rhombohedral Ba3Be3As2PH3 (No. 146)
functional: r²SCAN
ε∞ (isotropic average): 8.204
long-wavelength refractive index n∞ averaged over polarisation directions: 2.864

orthorhombic ordered In0.4Al0.6As0.6P0.4 (No. 44)
functional: GGA-PBEsol
remark: doubtful
ε∞ (isotropic average): 10.38
long-wavelength refractive index n∞ averaged over polarisation directions: 3.221

tetragonal Mg2CuGaSe4 (No. 121), uniaxially strained by +2.4% along [110], zero transverse strain
functional: GGA-PBEsol
remark: doubtful
ε∞ (isotropic average): 7.455
long-wavelength refractive index n∞ averaged over polarisation directions: 2.731

RbSbTe2 (R3m)
functional: GGA-PBEsol
remark: doubtful
ε∞ (isotropic average): 13.30
long-wavelength refractive index n∞ averaged over polarisation directions: 3.647